Relaxed structures from a DFT study of an adlayer of acac on Al/Ru-terminated RuAl(110)

They can include metastable forms and reference structures, such as a clean host or a free molecule. Learned potentials proposed many of the starting structures, and made any amorphous part.

A slab (Al56C30H42O12Ru56), relaxed in rev-vdW-DF2 with the first 56 atoms held:
196
Lattice="14.6617 0 0 -4.8872 12.0953 0 0 0 27.5" pbc="T T F"
Al 3.665 0 6
Al 10.996 0 6
Ru 1.222 0.864 6
Ru 8.553 0.864 6
Al 6.109 1.728 6
Al 13.44 1.728 6
Ru 3.665 2.592 6
Ru 10.996 2.592 6
Al 1.222 3.456 6
Al 8.553 3.456 6
Ru -1.222 4.32 6
Ru 6.109 4.32 6
Al 3.665 5.184 6
Al 10.996 5.184 6
Ru 1.222 6.048 6
Ru 8.553 6.048 6
Al -1.222 6.912 6
Al 6.109 6.912 6
Ru 3.665 7.776 6
Ru 10.996 7.776 6
Al 1.222 8.639 6
Al 8.553 8.639 6
Ru -1.222 9.503 6
Ru 6.109 9.503 6
Al -3.665 10.367 6
Al 3.665 10.367 6
Ru 1.222 11.231 6
Ru 8.553 11.231 6
Al 0 0 8.116
Al 7.331 0 8.116
Ru 4.887 0.864 8.116
Ru 12.218 0.864 8.116
Al 2.444 1.728 8.116
Al 9.774 1.728 8.116
Ru 0 2.592 8.116
Ru 7.331 2.592 8.116
Al 4.887 3.456 8.116
Al 12.218 3.456 8.116
Ru 2.444 4.32 8.116
Ru 9.774 4.32 8.116
Al 0 5.184 8.116
Al 7.331 5.184 8.116
Ru -2.444 6.048 8.116
Ru 4.887 6.048 8.116
Al 2.444 6.912 8.116
Al 9.774 6.912 8.116
Ru 0 7.776 8.116
Ru 7.331 7.776 8.116
Al -2.444 8.639 8.116
Al 4.887 8.639 8.116
Ru 2.444 9.503 8.116
Ru 9.774 9.503 8.116
Al 0 10.367 8.116
Al 7.331 10.367 8.116
Ru -2.444 11.231 8.116
Ru 4.887 11.231 8.116
Al 1.213 3.455 10.104
Al 3.684 0.001 10.179
Al 10.987 0.01 10.161
Al 6.097 1.714 10.193
Al 13.451 1.761 10.228
Ru 3.665 2.595 10.227
Al 8.556 3.471 10.19
Ru -1.231 4.331 10.238
Ru 6.11 4.292 10.213
Al 11.014 5.207 10.234
Ru 8.543 6.052 10.216
Al -1.206 6.911 10.244
Al 6.102 6.894 10.188
Ru 11.024 7.779 10.248
Al 8.529 8.637 10.186
Al 1.211 8.665 10.164
Ru -1.215 9.494 10.212
Ru 6.094 9.493 10.231
Al -3.672 10.332 10.244
Al 3.659 10.372 10.21
Ru 1.224 11.237 10.184
Ru 1.177 0.84 10.275
Ru 8.544 0.879 10.289
Ru 10.968 2.59 10.261
Al 3.673 5.164 10.256
Ru 1.288 6.065 10.255
Ru 3.621 7.754 10.3
Ru 8.601 11.229 10.285
Al 2.456 1.63 12.24
Al -0.008 5.27 12.227
Al 9.787 6.851 12.24
Al 0.018 10.435 12.237
Al 7.279 10.499 12.209
Ru 4.886 0.853 12.286
Ru 12.248 0.95 12.272
Ru 7.308 2.596 12.341
Al 4.952 3.446 12.292
Al 12.144 3.475 12.267
Ru 9.647 4.383 12.34
Al 7.273 5.204 12.252
Ru 4.9 5.918 12.348
Ru 0.145 7.855 12.3
Al 4.911 8.504 12.313
Al -2.312 8.582 12.298
Ru 2.404 9.523 12.278
Ru -2.404 11.103 12.295
Al 2.407 12.056 12.307
Al 9.818 1.637 12.427
Ru 0.07 2.722 12.413
Ru 2.318 4.184 12.389
Ru -2.419 6.049 12.398
Ru 7.301 7.762 12.382
Ru 9.826 9.377 12.44
Ru 4.886 11.188 12.36
Al 0.022 0.02 12.549
Al 2.439 6.771 12.751
O 7.859 9.367 13.63
O 8.198 1.102 13.729
O 4.446 2.554 13.841
O 10.165 2.88 13.799
O 3.805 9.042 13.798
O 1.421 0.002 13.902
O 13.302 0.038 13.926
O 12.526 4.236 13.895
O -2.66 7.88 13.97
O 3.905 6.654 14.064
C 6.602 8.989 14.13
C 5.788 10.265 14.145
O 1.24 7.225 14.198
C 4.364 10.231 14.244
C 12.845 1.3 14.283
C 3.238 3.043 14.311
C -0.926 3.72 14.324
C 3.08 4.463 14.346
C 4.26 5.358 14.32
C 10.767 8.431 14.316
C -2.99 10.851 14.293
C 7.397 2.018 14.402
C -0.716 2.3 14.353
C 7.87 3.363 14.376
C 9.291 3.763 14.36
C 10.595 9.851 14.362
H 0.402 9.573 14.776
H 6.288 10.995 14.794
H 7.251 4.062 14.937
H 9.63 6.665 14.861
H 9.717 10.188 14.936
H 5.871 0.609 15.015
H 0.121 1.975 14.989
H 2.288 4.817 15.014
H -0.259 5.652 15.05
H 2.574 1.185 15.241
H 2.574 10.975 15.221
H 10.979 0.772 15.306
C 10.016 7.591 15.305
H -1.131 11.474 15.255
C 6.471 1.44 15.414
C -0.335 4.608 15.383
H 6.132 5.738 15.362
C 1.287 7.792 15.417
C -2.011 10.843 15.427
C 3.645 10.844 15.408
C 11.923 1.302 15.484
C 2.697 2.243 15.466
H 10.802 4.804 15.511
C 5.195 5.19 15.496
H 7.255 7.407 15.462
C 6.607 8.29 15.463
H 5.409 4.126 15.647
C 9.806 4.364 15.645
H -1.674 9.811 15.586
H 0.638 4.253 15.734
H 5.579 7.978 15.692
H 9.188 8.153 15.748
C 0.726 9.009 15.658
H 4.089 11.809 15.683
H 5.793 2.196 15.818
H 11.683 2.335 15.759
H 1.748 2.645 15.835
H 9.11 5.114 16.042
H 3.087 6.893 16.058
H 10.722 7.307 16.106
H 7.07 1.035 16.247
H -1.032 4.583 16.243
H 12.449 0.826 16.334
H 3.435 2.338 16.285
H 6.947 8.985 16.255
H 3.75 10.157 16.27
H 9.871 3.554 16.395
H 4.702 5.558 16.415
C 2.071 7.032 16.446
H -2.512 11.183 16.355
H 1.639 6.04 16.645
C 0.637 9.735 16.918
O 0.639 10.974 16.923
H 2.143 7.578 17.389
H 0.114 7.973 18.144
C 0.423 9.02 18.247
H -0.352 9.579 18.789
H 1.337 9.07 18.859

A slab (Al56C35H49O14Ru56), relaxed in rev-vdW-DF2 with the first 56 atoms held:
210
Lattice="14.6617 0 0 -4.8872 12.0953 0 0 0 27.5" pbc="T T F"
Al 3.665 0 6
Al 10.996 0 6
Ru 1.222 0.864 6
Ru 8.553 0.864 6
Al 6.109 1.728 6
Al 13.44 1.728 6
Ru 3.665 2.592 6
Ru 10.996 2.592 6
Al 1.222 3.456 6
Al 8.553 3.456 6
Ru -1.222 4.32 6
Ru 6.109 4.32 6
Al 3.665 5.184 6
Al 10.996 5.184 6
Ru 1.222 6.048 6
Ru 8.553 6.048 6
Al -1.222 6.912 6
Al 6.109 6.912 6
Ru 3.665 7.776 6
Ru 10.996 7.776 6
Al 1.222 8.639 6
Al 8.553 8.639 6
Ru -1.222 9.503 6
Ru 6.109 9.503 6
Al -3.665 10.367 6
Al 3.665 10.367 6
Ru 1.222 11.231 6
Ru 8.553 11.231 6
Al 0 0 8.116
Al 7.331 0 8.116
Ru 4.887 0.864 8.116
Ru 12.218 0.864 8.116
Al 2.444 1.728 8.116
Al 9.774 1.728 8.116
Ru 0 2.592 8.116
Ru 7.331 2.592 8.116
Al 4.887 3.456 8.116
Al 12.218 3.456 8.116
Ru 2.444 4.32 8.116
Ru 9.774 4.32 8.116
Al 0 5.184 8.116
Al 7.331 5.184 8.116
Ru -2.444 6.048 8.116
Ru 4.887 6.048 8.116
Al 2.444 6.912 8.116
Al 9.774 6.912 8.116
Ru 0 7.776 8.116
Ru 7.331 7.776 8.116
Al -2.444 8.639 8.116
Al 4.887 8.639 8.116
Ru 2.444 9.503 8.116
Ru 9.774 9.503 8.116
Al 0 10.367 8.116
Al 7.331 10.367 8.116
Ru -2.444 11.231 8.116
Ru 4.887 11.231 8.116
Al 1.245 8.599 10.112
Al 3.737 10.378 10.124
Al 10.984 0.015 10.224
Ru 1.188 0.86 10.223
Ru 8.474 0.878 10.205
Al 13.404 1.683 10.186
Ru 3.651 2.586 10.216
Ru 10.992 2.607 10.225
Al 1.245 3.464 10.178
Al 8.542 3.466 10.235
Ru 6.13 4.311 10.2
Al 3.681 5.179 10.237
Al 10.954 5.189 10.2
Ru 8.535 6.045 10.227
Al -1.225 6.907 10.158
Al 6.107 6.916 10.248
Ru 3.689 7.767 10.199
Al 8.549 8.634 10.21
Ru 6.132 9.52 10.237
Al -3.651 10.374 10.232
Al 6.075 1.699 10.259
Ru -1.205 4.324 10.274
Ru 1.244 6.017 10.262
Ru 11.017 7.8 10.259
Ru -1.203 9.526 10.29
Ru 8.551 11.188 10.282
Al -1.215 12.087 10.271
Ru 1.286 11.179 10.363
Ru 2.438 9.637 12.128
Al 2.349 1.744 12.226
Al 9.679 1.793 12.159
Ru -0.024 2.678 12.229
Al 4.922 3.396 12.182
Ru -2.407 6.022 12.205
Al 9.676 7.058 12.176
Ru 0.144 7.684 12.19
Al 4.866 8.729 12.25
Ru 12.191 0.879 12.335
Al 7.323 5.077 12.287
Ru 4.888 6.061 12.345
Al 2.506 7.011 12.266
Al -2.285 8.535 12.328
Al -0.033 0.1 12.437
Ru 4.805 0.866 12.394
Ru 7.322 2.547 12.422
Al 12.184 3.379 12.374
Ru 2.518 4.292 12.438
Ru 9.711 4.343 12.413
Al 0.056 5.208 12.42
Ru 7.239 7.754 12.43
Ru 9.704 9.522 12.441
Al 7.316 10.291 12.38
Ru 4.804 11.373 12.377
Al -0.032 10.313 12.494
Ru -2.461 11.336 12.56
Al 7.292 0.041 12.872
O 10.366 6.012 13.57
O -0.721 8.876 13.676
O -3.149 9.536 13.699
O 2.787 2.671 13.816
O 11.004 3.185 13.842
O -1.293 5.177 13.875
O 6.298 5.404 13.876
O 3.262 6.59 13.916
O 7.175 11.429 13.871
O 0.05 11.392 14.034
C 10.184 0.785 14.106
C 3.743 1.646 14.083
C 11.329 1.789 14.078
C 9.139 5.591 14.146
C 1.504 4.912 14.242
C 8.203 6.787 14.154
C 5.797 11.515 14.212
C 2.889 0.451 14.339
O 0.173 2.919 14.329
C 2.906 5.31 14.332
C 6.79 6.642 14.289
C 0.084 7.897 14.312
O -0.031 0.202 14.412
H 0.865 5.796 14.403
C 10.423 9.091 14.42
H 1.792 9.268 14.411
C 9.27 9.969 14.503
C -1.263 11.359 14.494
O 7.461 2.598 14.589
O 2.544 11.712 14.709
H 9.339 1.041 14.754
H 8.592 7.558 14.818
C 0.919 3.723 14.938
H 2.04 0.631 15.009
C -1.321 5.861 15.04
C 1.25 8.53 15.04
H 8.463 9.428 15.022
H 5.161 2.866 15.119
C 9.393 11.307 15.083
C -0.687 7.038 15.245
H 11.334 7.261 15.15
C 4.606 1.943 15.273
H 4.794 4.915 15.272
H 5.05 7.511 15.295
H 6.147 9.756 15.323
H 4.455 10.257 15.336
H 5.31 1.119 15.426
C 12.058 1.766 15.412
H 13.006 2.312 15.352
H 1.971 7.77 15.365
C 5.482 10.623 15.378
H 9.735 3.991 15.497
C 3.731 4.919 15.518
C 9.27 4.983 15.514
C 6.09 7.221 15.493
C 10.773 8.124 15.512
H 12.256 0.74 15.726
H 11.73 4.662 15.742
H -1.306 9.501 15.683
C 7.399 2.389 15.833
C -1.487 10.574 15.759
H 3.442 3.958 15.929
H 8.27 4.915 15.931
H 6.652 8.083 15.87
H 0.877 9.066 15.928
C 2.689 11.99 15.958
C -2.04 5.15 16.146
H 9.887 7.8 16.068
H -2.507 10.743 16.126
H 3.986 2.034 16.188
H 11.404 2.239 16.169
H 6.506 4.331 16.237
H 9.852 5.647 16.173
H -3.243 8.662 16.227
H 3.561 5.696 16.289
H 6.086 6.466 16.301
H -0.71 7.402 16.283
H 5.648 11.14 16.343
C 1.045 3.512 16.426
C 7.704 1.169 16.495
H 2.914 9.896 16.515
H -0.793 10.995 16.511
H 1.902 2.849 16.627
H -1.413 4.354 16.57
C 9.228 11.435 16.573
H 0.149 3.001 16.803
C 6.846 3.447 16.782
H 14.238 0.38 16.897
H 8.241 11.059 16.884
H 1.209 4.455 16.966
H -2.313 5.839 16.957
C 2.604 10.85 16.952
H 9.977 10.799 17.077
H 5.996 3.023 17.337
H 1.557 10.741 17.28
H 7.607 3.73 17.525
H 7.747 1.223 17.585
H 3.213 11.061 17.842

A slab (Al56C35H49O14Ru56), relaxed in rev-vdW-DF2 with the first 56 atoms held:
210
Lattice="14.6617 0 0 -4.8872 12.0953 0 0 0 27.5" pbc="T T F"
Al 3.665 0 6
Al 10.996 0 6
Ru 1.222 0.864 6
Ru 8.553 0.864 6
Al 6.109 1.728 6
Al 13.44 1.728 6
Ru 3.665 2.592 6
Ru 10.996 2.592 6
Al 1.222 3.456 6
Al 8.553 3.456 6
Ru -1.222 4.32 6
Ru 6.109 4.32 6
Al 3.665 5.184 6
Al 10.996 5.184 6
Ru 1.222 6.048 6
Ru 8.553 6.048 6
Al -1.222 6.912 6
Al 6.109 6.912 6
Ru 3.665 7.776 6
Ru 10.996 7.776 6
Al 1.222 8.639 6
Al 8.553 8.639 6
Ru -1.222 9.503 6
Ru 6.109 9.503 6
Al -3.665 10.367 6
Al 3.665 10.367 6
Ru 1.222 11.231 6
Ru 8.553 11.231 6
Al 0 0 8.116
Al 7.331 0 8.116
Ru 4.887 0.864 8.116
Ru 12.218 0.864 8.116
Al 2.444 1.728 8.116
Al 9.774 1.728 8.116
Ru 0 2.592 8.116
Ru 7.331 2.592 8.116
Al 4.887 3.456 8.116
Al 12.218 3.456 8.116
Ru 2.444 4.32 8.116
Ru 9.774 4.32 8.116
Al 0 5.184 8.116
Al 7.331 5.184 8.116
Ru -2.444 6.048 8.116
Ru 4.887 6.048 8.116
Al 2.444 6.912 8.116
Al 9.774 6.912 8.116
Ru 0 7.776 8.116
Ru 7.331 7.776 8.116
Al -2.444 8.639 8.116
Al 4.887 8.639 8.116
Ru 2.444 9.503 8.116
Ru 9.774 9.503 8.116
Al 0 10.367 8.116
Al 7.331 10.367 8.116
Ru -2.444 11.231 8.116
Ru 4.887 11.231 8.116
Al 3.729 10.373 10.13
Al 10.976 0.009 10.238
Ru 1.184 0.844 10.221
Ru 8.482 0.875 10.197
Al 6.084 1.69 10.249
Al 13.411 1.708 10.188
Ru 3.655 2.584 10.212
Ru 10.988 2.61 10.221
Al 1.232 3.452 10.188
Al 8.532 3.463 10.233
Ru -1.222 4.331 10.227
Ru 6.116 4.305 10.201
Ru 1.272 6.033 10.223
Ru 8.543 6.037 10.243
Al -1.192 6.903 10.189
Ru 3.683 7.769 10.201
Al 1.216 8.611 10.159
Al 8.536 8.632 10.194
Al -3.664 10.365 10.22
Al -1.207 12.089 10.226
Al 3.681 5.167 10.258
Al 10.991 5.198 10.26
Al 6.107 6.909 10.255
Ru 11.041 7.762 10.252
Ru -1.219 9.525 10.277
Ru 6.132 9.516 10.253
Ru 1.294 11.204 10.301
Ru 8.548 11.22 10.262
Al 2.332 1.737 12.19
Al 9.684 1.793 12.161
Al 4.93 3.349 12.2
Al 0.153 5.205 12.238
Al 2.469 7.027 12.233
Al 9.657 7.127 12.181
Al 4.859 8.727 12.247
Ru 2.449 9.669 12.172
Ru 12.199 0.896 12.328
Ru -0.062 2.7 12.261
Al 12.179 3.432 12.35
Al 7.299 5.037 12.31
Ru 0.119 7.758 12.298
Al -2.408 8.604 12.326
Ru 9.696 9.563 12.329
Al -0.013 0.082 12.444
Ru 7.306 2.499 12.406
Ru 9.678 4.319 12.396
Ru 4.869 6.047 12.351
Ru -2.185 6.064 12.427
Al 7.315 10.283 12.384
Al 0.012 10.359 12.429
Ru -2.478 11.246 12.407
Ru 4.735 11.411 12.421
Ru 4.798 0.747 12.454
Ru 2.513 4.207 12.486
Ru 7.229 7.715 12.466
Al 7.169 0.004 13.148
O 10.346 6.029 13.451
O 10.997 3.197 13.803
O -0.346 9.143 13.824
O 2.756 2.386 13.885
O 6.274 5.384 13.893
O 3.231 6.536 13.852
O -2.729 9.682 13.881
O 7.18 11.432 13.861
H 2.398 0.117 14.021
C 3.558 0.139 14.148
C 10.191 0.803 14.114
C 11.328 1.815 14.072
H 2.434 9.261 14.099
C 3.875 1.58 14.2
C 1.412 4.922 14.196
C 9.217 5.569 14.165
H 0.75 5.817 14.243
C 8.223 6.726 14.213
C 10.674 9.165 14.24
C 5.807 11.535 14.21
O 0.035 2.996 14.349
C 2.816 5.298 14.333
C 6.802 6.603 14.321
O 0.081 0.23 14.422
O -1.721 5.834 14.441
C 0.468 8.211 14.428
C 9.455 9.983 14.404
O 7.494 2.597 14.535
H 9.36 1.059 14.78
C 0.768 3.815 14.949
H 8.612 7.508 14.872
C 1.789 8.774 14.895
H 8.71 9.366 14.926
H 11.351 7.214 14.975
C 9.486 11.287 15.031
O 2.552 11.83 14.968
H 5.115 3.031 15.15
H 5.054 7.53 15.25
H 2.421 8.003 15.348
C 10.931 8.151 15.341
H 6.069 9.722 15.26
H 4.409 10.341 15.333
C 12.031 1.833 15.418
C 4.662 2.063 15.37
H 12.931 2.455 15.381
H 4.661 4.976 15.381
C 5.464 10.628 15.355
C -1.06 11.52 15.446
C 9.644 5.002 15.509
C -1.127 6.41 15.459
C 6.08 7.223 15.492
C -0.147 7.378 15.47
H 5.45 1.346 15.606
H 9.34 3.961 15.64
C 3.585 4.966 15.574
H 10.738 5.018 15.552
H 1.581 9.587 15.598
H 12.307 0.824 15.728
C 7.488 2.577 15.799
O 0.013 11.048 15.779
H 6.959 4.661 15.934
H 10.04 7.939 15.945
H 6.648 8.085 15.862
H 3.295 4.01 16.002
H -2.972 8.6 16.007
C 7.638 0.113 16.188
H 11.325 2.25 16.161
H -2.86 10.695 16.213
H 2.071 0.371 16.329
H 4.015 2.166 16.264
H 9.234 5.605 16.335
H 3.363 5.761 16.312
H 6.03 6.494 16.32
H 5.685 11.108 16.329
C 0.86 3.657 16.441
C -2.211 11.554 16.43
H 0.303 7.535 16.459
C 9.139 11.358 16.496
C 7.774 1.434 16.594
C 7.055 3.796 16.589
H 8.081 11.087 16.631
H 1.635 2.904 16.664
H -1.798 4.788 16.719
H -0.092 3.27 16.828
C -1.615 5.869 16.79
H 14.202 0.267 16.898
H 1.129 4.593 16.946
H 3.218 10.223 16.948
H 6.084 3.591 17.067
H 12.086 6.341 17.052
H 9.726 10.619 17.063
C 2.733 11.152 17.269
H 7.772 4.005 17.395
H 1.683 10.912 17.497
H -1.82 11.45 17.45
H -0.907 6.074 17.604
H 7.871 1.608 17.666
H 3.219 11.518 18.182

A slab (Al56C35H49O14Ru56), relaxed in rev-vdW-DF2 with the first 56 atoms held:
210
Lattice="14.6617 0 0 -4.8872 12.0953 0 0 0 27.5" pbc="T T F"
Al 3.665 0 6
Al 10.996 0 6
Ru 1.222 0.864 6
Ru 8.553 0.864 6
Al 6.109 1.728 6
Al 13.44 1.728 6
Ru 3.665 2.592 6
Ru 10.996 2.592 6
Al 1.222 3.456 6
Al 8.553 3.456 6
Ru -1.222 4.32 6
Ru 6.109 4.32 6
Al 3.665 5.184 6
Al 10.996 5.184 6
Ru 1.222 6.048 6
Ru 8.553 6.048 6
Al -1.222 6.912 6
Al 6.109 6.912 6
Ru 3.665 7.776 6
Ru 10.996 7.776 6
Al 1.222 8.639 6
Al 8.553 8.639 6
Ru -1.222 9.503 6
Ru 6.109 9.503 6
Al -3.665 10.367 6
Al 3.665 10.367 6
Ru 1.222 11.231 6
Ru 8.553 11.231 6
Al 0 0 8.116
Al 7.331 0 8.116
Ru 4.887 0.864 8.116
Ru 12.218 0.864 8.116
Al 2.444 1.728 8.116
Al 9.774 1.728 8.116
Ru 0 2.592 8.116
Ru 7.331 2.592 8.116
Al 4.887 3.456 8.116
Al 12.218 3.456 8.116
Ru 2.444 4.32 8.116
Ru 9.774 4.32 8.116
Al 0 5.184 8.116
Al 7.331 5.184 8.116
Ru -2.444 6.048 8.116
Ru 4.887 6.048 8.116
Al 2.444 6.912 8.116
Al 9.774 6.912 8.116
Ru 0 7.776 8.116
Ru 7.331 7.776 8.116
Al -2.444 8.639 8.116
Al 4.887 8.639 8.116
Ru 2.444 9.503 8.116
Ru 9.774 9.503 8.116
Al 0 10.367 8.116
Al 7.331 10.367 8.116
Ru -2.444 11.231 8.116
Ru 4.887 11.231 8.116
Al 1.224 3.437 10.14
Al -3.704 10.308 10.131
Al 3.711 0.025 10.176
Al 10.984 0.022 10.238
Ru 1.223 0.817 10.25
Al 6.079 1.706 10.161
Al 13.382 1.708 10.2
Al 8.568 3.519 10.17
Ru 6.054 4.293 10.22
Al 3.672 5.24 10.174
Ru 8.565 6.068 10.222
Al 6.098 6.929 10.216
Ru 3.655 7.803 10.229
Ru 10.977 7.754 10.205
Al 1.216 8.597 10.184
Al 8.551 8.627 10.214
Ru -1.18 9.485 10.231
Ru 6.08 9.486 10.203
Al 3.736 10.46 10.183
Ru 1.273 11.223 10.232
Ru 8.594 11.262 10.172
Ru 8.518 0.927 10.318
Ru 10.994 2.611 10.325
Ru 3.68 2.652 10.305
Ru -1.218 4.307 10.302
Al 10.991 5.18 10.274
Al -1.249 6.875 10.268
Ru 1.197 6.018 10.376
Al 7.403 10.35 12.018
Al 7.177 5.297 12.093
Ru 7.378 2.616 12.245
Ru -0.028 2.697 12.195
Al -2.467 8.526 12.226
Ru 2.54 9.531 12.19
Ru -2.387 11.068 12.17
Ru 4.92 0.769 12.3
Al 2.512 1.655 12.281
Ru 2.358 4.289 12.256
Ru 4.788 6.057 12.346
Ru 0.006 7.848 12.309
Ru 7.344 7.778 12.309
Al 0.183 10.4 12.328
Al 0.03 0.058 12.409
Ru 12.291 0.754 12.382
Al 9.856 1.653 12.42
Ru 9.655 4.352 12.426
Al 9.758 6.934 12.355
Al 2.454 6.965 12.418
Al 4.953 8.59 12.383
Ru 9.82 9.516 12.355
Ru 4.916 11.236 12.431
Al 12.194 3.464 12.469
Ru 12.136 6.038 12.457
Al 7.316 0.035 12.612
Al 4.915 3.458 12.609
Al -0.136 5.244 12.613
O 1.105 1.389 13.488
O 3.691 1.607 13.777
H 3.233 9.364 13.798
O -0.476 9.555 13.835
C 7.968 4.373 13.872
O 8.597 6.755 13.882
O 6.176 8.943 13.865
C 6.181 10.347 13.949
O 9.859 10.975 13.928
O 9.628 2.727 13.954
C 7.494 11.09 13.957
H 6.966 4.752 14.149
H 3.993 5.932 14.082
O 1.649 7.29 14.108
C -1.742 10.065 14.133
C 8.728 10.248 14.133
C 0.723 2.522 14.197
O 12.151 2.663 14.166
C 8.238 2.944 14.192
C 8.969 5.435 14.2
C -1.917 11.483 14.182
H 4.39 11.63 14.17
C 4.07 0.376 14.258
C 1.818 3.565 14.28
C 2.179 9.545 14.384
O 5.074 3.584 14.501
O 2.366 11.856 14.53
O 0.188 5.245 14.554
O -2.376 5.939 14.588
H -2.815 11.779 14.743
H 7.48 11.931 14.664
H 2.71 3.184 14.797
C 4.905 5.92 14.796
C 5.108 10.916 14.777
H -2.572 8.181 14.876
C 1.63 8.351 14.861
C 1.267 4.705 14.964
C 2.234 10.744 15.147
C -2.478 9.241 15.151
H 4.5 10.12 15.22
C 5.147 4.625 15.269
H 9.546 8.625 15.338
H -3.461 9.675 15.335
H 14.084 1.282 15.387
C 11.985 2.881 15.437
H 7.798 8.817 15.414
C 8.739 9.366 15.356
C 0.156 2.085 15.522
C 7.857 2.409 15.544
H 5.466 11.613 15.544
C 4.667 0.464 15.639
C 9.468 5.416 15.616
H 5.589 1.044 15.682
H 8.217 1.383 15.661
H 6.773 2.415 15.669
C 12.412 5.415 15.726
C 4.959 7.066 15.704
H 10.545 1.392 15.837
H 10.144 6.259 15.79
O 4.048 7.907 15.761
H 9.961 4.476 15.87
H -0.042 11.549 16.021
H 0.997 1.674 16.117
H -0.291 2.91 16.084
C 12.24 4.058 16.117
H 2.513 6.004 16.14
H 0.216 7.352 16.056
H -1.904 9.305 16.095
H 12.206 0.872 16.236
C 0.897 8.201 16.153
H 3.906 0.934 16.294
C 11.503 1.718 16.262
H 8.315 3.035 16.331
C 1.846 5.14 16.279
H 8.599 5.544 16.287
H 7.058 6.8 16.266
H 8.847 10.007 16.254
H 0.323 9.101 16.397
H -1.748 7.335 16.615
C 6.134 7.252 16.644
H 2.419 4.325 16.738
C 5.387 4.303 16.73
C 2.352 10.787 16.654
H 6.277 8.331 16.786
H 5.109 3.256 16.907
C -2.049 6.335 16.922
H 2.836 11.731 16.94
H 6.447 4.419 17.006
H 1.033 5.448 16.951
H 1.607 8.004 16.972
H 2.949 9.938 17.013
H 12.185 3.946 17.203
H 1.382 10.753 17.169
H 11.346 2 17.31
H 4.795 4.946 17.393
H 11.668 6.415 17.486
H -1.299 5.916 17.609
H 5.899 6.825 17.631
